## monoclinic zinc metasilicate pyroxene
r2SCAN results
mass density: 4.24 g/cm³
ΔE vs. competing phases: 27 meV atom⁻¹
cohesive energy E_c: 5.37 eV/atom
expt.: ZnSiO3 (amorphous): density = 3.86 g/cm³ (glass)

## Ti4GaN2 in No. 63, Cl at an interstitial site (Cl_i)
r2SCAN results
change in total magnetization of the cell upon insertion of one Cl atom: 0.00 μB

## YRu2CP in No. 63
r2SCAN+rVV10 results
E_f: -0.79 eV/atom

## Zr3GeO8 in No. 121
r2SCAN+rVV10 results
shear modulus G: 69 GPa
modulus of elasticity: 189 GPa

## Ba7Sn(BO3)6 in R-3, (11-20) surface
r2SCAN results
remark: may be polar
surface energy per unit area: 1.07 J/m2

## LaBiSe in No. 129
HSE06 results
calculated E_g: 0.00 eV

## cubic indium digermanate, gap: HSE06, wavelength: 589, thickness: 500
r2SCAN with independent particles and HSE06's gap, where absorption reaches 1 per μm results
remark: 0.90 eV above the gap
photon energy at which the absorption coefficient reaches 1 μm⁻¹: 3.99 eV

## Cu2ZnSiTe2S2 in No. 42
r2SCAN results
mass density: 5.09 g/cm³
ΔE vs. competing phases: 81 meV atom⁻¹
cohesive energy E_c: 3.43 eV/atom

## CuPtSbS2 in Cmc21, (010) surface
r2SCAN+rVV10 results
WF: 4.94 eV

## BaCr2O4 in No. 59
HSE06 (on a learned potential's structures, which DFT didn't relax again where its forces were small, with any size correction from that potential's own relaxations, and in HSE06's lattice) results
HSE06 diffusion barrier for interstitial hydrogen along the most favourable path: 0.556 eV

## CrZr15O32 in No. 1
r2SCAN0 results
V/N: 10.9 A^3/atom

## Ti3RhC2 in No. 194, (0001) surface
r2SCAN results
remark: on the Rh side of (0001), nearest to Rh
kinetic barrier to dissociative adsorption of H2 gas with the r2SCAN meta-GGA: 0.103 eV